First-principles data

| crystal | symmetry | functional | remark | result |
|---|---|---|---|---|
| Zn3La4O9 | P21/c | GGA-PBEsol | - | calculated least direct gap 2.73 eV |
| ZnCdTe2 | I-42d | derived from a search for surface states (r2SCAN) | may differ on a face or cut of like energy | share of the crystal's semilocal gap that the face keeps 100 % |